Computed values

| crystal | theory | remark | energy of segregation from the corresponding site 5.7 Å deep to this site (negative if favorable) [eV] |
|---|---|---|---|
| substitutional Hf at a top-layer Al site of the Al-terminated NiAl(100) surface | rev-vdW-DF2 | this method missed its lab check on pure metals | -0.61 |